Simulation summary

crystal  method  remark  work of cleaving the perfect crystal on the boundary's planes [J/m²]
Σ53 (6-41)[11-2] symmetric tilt grain boundary in diamond-cubic Si  r²SCAN  not checked against measurements  3.38
symmetric Σ25 (534) [11-2] tilt boundary in bcc niobium  r²SCAN  not checked against measurements  5.08
Σ33(714)[11-2] symmetric tilt GB in bcc Ta  r²SCAN  not checked against measurements  5.58
Σ7 (21-30)[0001] symmetric tilt grain boundary in hcp Zr  r²SCAN  not checked against measurements  3.62
symmetric [1-100] tilt GB on the (11-27) plane in hcp Ti  r²SCAN  not checked against measurements  4.15
(41-51) twin boundary of TaN in its WC-type structure  r²SCAN  not checked against measurements  6.43